First-principles data

* tetragonal P4mm PbTiO3(001) ferroelectric capacitor with Pt(001) electrodes under short-circuit boundary conditions, 17 cation planes thick, ending in TiO2, fcc Pt strained to fit the film, abrupt single-domain model, with Zr in place of all the outermost cations at its top interface, polarized toward the top interface: LDA on r2SCAN+rVV10 geometries (remark: not checked against measurements; a band edge is near the Fermi level in r2SCAN+rVV10, so carriers may spill into the film) electric field across the film thickness (negative when opposing the polarisation) 2.0 MV/cm
* amorphous In-Ga-Zn-O (In:Ga:Zn = 2:1:1), In atom (neighbours O at 2.11, 2.14, 2.17, 2.23, 2.24 and 2.33 Å; nearest metal Ga at 3.21 Å; 4.48 Å from the defect) at an O vacancy (charge +1; the missing O was bonded to 3 In and 1 Ga; nearest metals In at 1.9 Å, Ga at 2.2 Å, In at 2.7 Å, In at 3.4 Å and In at 3.6 Å): LAK on r2SCAN geometries (remark: not checked against measurements; a learned potential made the glass; the isotropic part lacks core polarization; this form is never the stable one in HSE06) ¹¹⁵In Fermi contact hyperfine coupling 31.7 MHz, principal ¹¹⁵In hyperfine coupling constant of least magnitude 30.0 MHz, ¹¹⁵In HFCC (intermediate-magnitude principal component) 30.5 MHz, principal ¹¹⁵In hyperfine coupling constant of greatest magnitude 34.6 MHz
* gas-phase dissociation Ti(SMe)4 → Ti(SMe)3 + SMe: PBE0-D3(BJ)//ωB97X-D3(BJ) (remark: not checked against measurements) bond cleavage energy at 0 K 2.94 eV
* rutile SnO2 (space group P42/mnm), Fe on Sn's site, charge 0, spin 2, about D2h symmetry, nucleus: Sn with 6 O at 2.05 to 2.11 Å, 3.16 Å from the atom with the most spin, mean of 2 alike: r2SCAN on HSE06 geometries (remark: the isotropic part lacks core polarization) a_iso(¹¹⁹Sn) -58.9 MHz, A_dip(¹¹⁹Sn) (A∥ = A_iso + 2A_dip) -2.65 MHz
* As substituting for Si at the (114)[1-10] symmetric tilt grain boundary in C11b WSi2, substituting for Si 0.7 Å from the boundary plane, one solute atom per 0.82 nm²: r2SCAN (remark: not checked against measurements) impurity segregation energy with respect to a substitutional lattice site in bulk WSi2 (negative if bound) -0.19 eV
* single Al adatom on the Al-terminated (101) surface of D0_22-Al3V, ideal bulk truncation, energetically most favorable termination: r2SCAN + transition-state theory with r2SCAN vibrations (remark: this method missed its lab check on pure metals' adatoms; uses lower magnetic states in which it wasn't relaxed; this ideal face wouldn't be stable in equilibrium) log10[Dd (cm²/s)] along [010] at T = 300 °C -8.8
* amorphous In-Ga-Zn oxide (In:Ga:Zn = 1:2:1), O atom (bonded to 1 In and 2 Ga at 1.86 to 2.16 Å) (the lower in coupling of 2 such), defect-free, quenched sample 4: LAK on r2SCAN geometries (remark: such values missed their lab check; a learned potential made the glass) ¹⁷O C_Q 5.42 MHz
* Ge-substituted InGaZnO4 (R3m, 25% of the Zn sublattice, 3.1×10²¹ cm⁻³), crystalline, Ga and Zn in distinct layers, ordered neutral dopants, lattice constants fixed at pristine r2SCAN values, SOC neglected: HSE06 on r2SCAN geometries (remark: not checked against measurements; the valence band edge is ill-defined) Ev(doped) − Ev(undoped) for the lowest sublevel of the split edge -0.976 eV, lowest-sublevel spectral weight of the split valence band edge Ev 32 %, shift caused by doping in the second lowest of the levels split from the top of the valence band -0.369 eV, spectral weight in the next-to-lowest level arising from valence band edge splitting 27 %
* Si–O bond cleavage in Si(OH)F2-OSiH3 (a cluster model of SiO2) by NH2O⁻ in aqueous solution, explicit solvation by 3 further H2O, 1 mol dm⁻³ etchant, by an associative mechanism: PBE0-D3(BJ)/SMD//B3LYP-D4 (remark: this method missed its lab check; the change with temperature is unreliable) log10 of the Eyring rate constant per bond (s⁻¹) at 80 °C and 1 M etchant 2.4
* the gas-phase reaction BMe → B + Me: a collision-limit estimate on PBE0-D3(BJ) (remark: not checked against measurements) upper-limit estimate of log10(k∞ / s⁻¹) at T = 200 °C -25.8, upper-limit estimate of log10(k∞ / s⁻¹) at T = 300 °C -18.4, upper-limit estimate of log10(k∞ / s⁻¹) at T = 400 °C -13.2
* gaseous Bi(SH)3⁻, doublet, anion of: tris(sulfanyl)bismuth: ωB97X-D3(BJ) shortest central atom–ligand distance d(Bi–S) 2.508 Å, longest Bi–S distance from the central atom to a ligand 2.770 Å, smallest S–Bi–S valence angle 86 deg, θ_max(S–Bi–S) 165 deg
* Pd2Si (space group P-62m), freestanding 1.12 nm thick membrane with (10-10) surface orientation, made, 14 atomic planes, both surfaces ending in Pd 0.34 Å above the adjacent Si plane as cut: r2SCAN (remark: this method missed its lab check on elements' work functions) electron work function 4.71 eV